Simulation summary

We ran DFT (r2SCAN) on H diffusion along the Σ = 5 symmetrical [001] tilt boundary on the (310) plane in body-centred cubic W (remark: this method missed its lab check) and found that its activation energy including any defect formation (along [001]) is 0.36 eV, its activation energy including any defect formation (along [1-30]) is 0.65 eV, its activation energy in the easiest direction minus the bulk's is 0.15 eV and its activation energy in the easiest direction minus the bulk's, plus the segregation energy is -0.89 eV. When a Ga DB (Sb_2O back-bonded) near Al2O3/GaSb(001) with Ga termination (0.2 Å into the GaSb from interface 1, the upper cation-terminated (001) face of GaSb against Al2O3, total charge 0, reaction: Ga• + H2O → Ga-OH + H) is calculated with r2SCAN+rVV10 (remark: one path at one site in one model; the released atom ends up bonded, not free; the products have a lower arrangement; not checked against measurements), the energy of the final state relative to the neutral dangling bond alone and H2O in the gas is -0.56 eV. We ran PBEsol on rescaled r2SCAN geometries on a free-standing 1 nm diameter [0001] nanowire of Re (P63/mmc) (24 atoms per repeat) (remark: this method missed its lab check on elements' work functions) and found that its work function is 4.54 eV. We ran ωB97M-V//r2SCAN+rVV10 on the reaction Ni* + 2 F* + CH3OH(g) → Ni vacancy + NiF(OCH3)(g) + HF(g) at a top Ni atom (originally bonded to 5 F) on NiF2(110) slab (1.20 nm² cell) (remark: r2SCAN+rVV10 missed its lab check on which materials etch) and found that its overall reaction energy per atom removed is 5.80 eV. When an unsupported nanowire of diameter 1.74 nm with its axis along [100], made of cobalt aluminide (Pm-3m) (60 atoms per repeat, as Al30Co30) is calculated with r2SCAN on rescaled PBEsol geometries, the net sum of the atomic magnetic moments (per 60-atom cell) is 0.03 μB. We ran r2SCAN+rVV10 on the reaction La-O + HBr → La-Br + H-O of one molecule with one La-O bond in a-LaAlO3 (at one 2.36 Å bond picked as typical, with the attacked La bonded to 8 O, and the leaving O to 4 La at angles of 106°, 106° and 112° to the bond, in the product) (remark: a learned potential made the glass; other bonds change too; the molecule falls apart with no barrier; the attacked bond doesn't fully break) and found that its Bader charge of the attacked La is 2.16 e, its Bader charge of the leaving O is -1.38 e, its Bader charge of the molecule's Br is -0.72 e and its Bader charge of the transferred H is 0.60 e. When the gas-phase dissociation Ir(iPr-amd)(C2H4) → Ir(iPr-amd) + C2H4 (iPr-amd: N,N'-diisopropylacetamidinato) is calculated with PBE0-D3(BJ)//ωB97X-D3(BJ) (remark: not checked against measurements), the bond dissociation energy at 0 K is 2.69 eV. We ran rev-vdW-DF2 with spin-orbit coupling on the bilayer with HfSe2 below and ZrSSe above, AbC BaC stacking, ZrSSe layered S-Zr-Se from the bottom (sites lettered from the bottom, anions in capitals, strained to a common lattice) (remark: not checked against measurements) and found that its calculated band gap is 0.18 eV. We ran r2SCAN ΔSCF on r2SCAN+rVV10 geometries on an N atom (bonded to 2 C and Si, and to Ta of the surface; one of 2 alike) of intact adsorbed SiH2(NEt2)2 on bare, distorted (100) surface of cubic TaN (coverage 0.65 per nm²) (remark: its lab check passed, but had no case like this; the thin slab distorts; the surface is metastable, as it has a lower form; the slab is probably too thin, so it may be 0.4 eV off) and found that its initial-state part of the N 1s shift (relative to the substrate's own line) is 0.30 eV. We ran rev-vdW-DF2//r2SCAN+rVV10 on the reaction Sn(OiPr)3* + F* → Sn vacancy + SnF(OiPr)3(g) at a top Sn atom (originally bonded to 5 O and 1 F) on rutile SnO2(110) fluorinated to a coverage of 9.3 F atoms/nm² (1.29 nm² cell) (remark: not checked against measurements; a state may be metastable; sensitive to the slab's thickness) and found that its desorption energy of the etch product is 2.94 eV. We ran rev-vdW-DF2 on an ordered monolayer of the amine C18H39N (R-NH2 → RNH2*, R = octadecyl) on bare Ru(0001) (3.97 molecules per nm², 1 per cell) (remark: this kind of calculation missed its lab check) and found that its monolayer thickness (from the uncoated surface's top atom to the molecules', not counting H) is 17.9 Å. When the silver–nitrogen complex (Ag_Zn–N_O) in zincite (zinc oxide) (charge -1, spin 1/2, about C3v symmetry, nucleus: Zn with 4 O at 1.97 to 2.01 Å, 2.96 Å from the atom with the most spin) is calculated with r2SCAN on HSE06 geometries (remark: the isotropic part lacks core polarization), the isotropic ⁶⁷Zn hyperfine coupling a is -1.62 MHz and the axial ⁶⁷Zn hyperfine coupling b (A∥ = a + 2b) is 0.31 MHz. When a-W54B36N10 (melt-quenched) is calculated with DFT (PBEsol) (remark: some light atoms bonded to each other; a learned potential made the glass), the typical distance from N to the nearest N is 2.71 Å, the typical distance from N to the nearest B is 2.79 Å, the typical distance from N to the nearest W is 2.01 Å, the typical distance from B to the nearest B is 1.76 Å, the typical distance from B to the nearest W is 2.22 Å and the typical distance from W to the nearest W is 2.69 Å. We ran DFT (PBEsol) on the band of the bend of SiH bonded to two Cl and Ge (the higher in wavenumber of 2 such; one mode per cell) at the reacting site after the step SiHCl3(g) → SiHCl2* + Cl* (at two bonded surface atoms (bare Ge and bare Ge)) on H/Si(110) (H-capped everywhere but the reacting site) (1.3 nm² cell) (remark: the product may have lower forms) and found that its harmonic wavenumber is 741 cm-1. When barium at the aluminum position (Ba_Al) in Ga3AlP4 (P-43m) (an ordered alloy) is calculated with r2SCAN with HSE06 band edges (remark: this method missed its lab check), the transition level above valence band (+1/0) is 0.37 eV, the transition level below conduction band (+1/0) is 1.92 eV, the transition level above valence band (0/-1) is 1.01 eV and the transition level below conduction band (0/-1) is 1.27 eV. When a single I atom bound to the Si-terminated tetragonal MoSi2(112) slab already carrying 14.5 F adatoms per nm² (1.24 nm² cell) is calculated with r2SCAN+rVV10//rev-vdW-DF2 (remark: the same calculation in rev-vdW-DF2 missed its lab check on clean surfaces; the surface itself rearranges; the layer rearranges into a higher form than its reference, and a lower one may exist; the layer has a lower arrangement that the search missed; may include a further rebuilding of the surface), the adsorption energy (negative if bound) is -2.17 eV and the change in adsorption energy from the clean surface (positive if weaker) is 0.63 eV. We ran HISS on substitutional Cl at the O site in a-InGaZnO with In:Ga:Zn = 2:1:2 (remark: a learned potential made the glass; not checked against measurements; a lower hop is often missed; one hop doesn't show how mobile it is; the sites that gave a value needn't be typical) and found that its standard deviation over sites of the lowest single-hop barrier (charge +1, Cl moves to another place) is 0.67 eV. When an S atom (in ClHSSb; bonded to H and Sb; accepting an H bond from O) of the adsorbed product of the step O-SbCl2* + H2S → O-SbCl(SH)* + HCl (earlier: SbCl3 binds at O-H and loses Cl as HCl) on α-cristobalite SiO2(101) surface with 4.9 single silanol groups per nm² (coverage 0.61 per nm²) is calculated with r2SCAN on r2SCAN+rVV10 geometries (remark: the product may have lower forms; less sure, as electrons probably drifted into a level that the hole pulls down), the Bader charge of S (with the core hole, counting its charge) is -0.24 e and the adsorbate's gain of Bader electrons with the core hole (which overstates the charge transfer) is 0.16. We ran HSE06 (partly with r2SCAN force constants) + T-matrix and Boltzmann transport on calcium at the carbon position (Ca_C) in 4H-silicon carbide (4H polytype, hexagonal (h) C site, charge +2, Ca relaxed off the site, no free-carrier scattering, averaged over directions) (remark: the same calculation in r2SCAN missed its lab check on dopants that give free carriers; the defect's scattering is probably a little low; may not be converged in the phonon mesh; rough, as its electronic state depends on the k-points) and found that its threshold defect concentration (lowering the lattice thermal conductivity at 300 K by 10%) is 1.4e+18 cm⁻³ and its threshold defect concentration (lowering the lattice thermal conductivity at 300 K by 50%) is 2.8e+19 cm⁻³. When Sc(OH)2(H2O)–OSc(OH)2(H2O) + H3O⁺(aq) (Sc–O acid hydrolysis, Sc2O3 cluster model) (3 further explicit waters, etchant at 1 mol/L, hydrolysis) is calculated with ωB97M-V/C-PCM//B3LYP-D4 (remark: this method missed its lab check; the metal has fewer neighbors than in many solids, so may react far more easily than its film; the metal may hold too few waters; ωB97M-V's barriers on metals are below measured ones; forms with a further bridge, which can be much lower, were left out), the Gibbs energy barrier at 25 °C (largest rise from the reactants or any minimum reached first) is 48.9 kJ/mol and the log10 of the Eyring rate per bond in s⁻¹ (25 °C, 1 mol/L of etchant) is 4.2. We ran hybrid DFT (HSE06) on an N-Si2Ga dangling bond near the polar GaN/Si3N4 interfaces (1.3 Å into the amorphous Si3N4 from interface 1, the Ga face, (0001), of GaN against Si3N4) (remark: one site in one model; the glass itself may hold the carrier; the carrier is trapped on other atoms nearby; involves a charge at which the stack's own anions bond to each other; this method missed its lab check) and found that its transition level above valence band of GaN (+1/0) is 0.99 eV. When a 5-atom In cluster on β-Si3N4(10-10) with 4.5 NH2 and 4.5 NH per nm² (lowest heaped or upright form) is calculated with r2SCAN+rVV10, the shortest In-In distance within the cluster is 2.80 Å, the shortest distance to a surface N atom is 2.34 Å, the net Bader charge on the cluster is 0.03 e, the net Hirshfeld spin moment on the cluster is 1.0 μB and the adhesion energy against the free cluster frozen in this shape (positive if bound) is 1.94 eV. We ran ωB97X-D3(BJ) on the reactant complex of the gas-phase ligand exchange MoO2(CH3)Br + Al(CH3)3 → MoO2(CH3)2 + Al(CH3)2Br (singlet) and found that its entropy at 298 K and 1 bar relative to the separated reactants is -196.0 J/(mol K), its O-Al distance (additional bond between the two reactants) is 1.80 Å, its O-Al Mayer bond order (additional bond between the two reactants) is 0.76 and its total Hirshfeld charge on the first reactant's atoms is -0.14 e. When the reaction Mo(CH3C(CH2)(CH3)N)((CH3)3CN)(N(CH3)2)2* → Mo((CH3)3CN)(N(CH3)2)2* + CH3C(CH2)(CH3)N* on Mo/N-terminated β-Mo2N(001) is calculated with RPBE//rev-vdW-DF2, the activation barrier from the adsorbed reactant is 1.09 eV.